Simulation summary

At the r2SCAN level, Cs3TlF6 (R-3c) (metal: Li) shows a reduction potential vs. Li of 3.58 V and a Li capacity of the first reduction step of 75 mAh/g.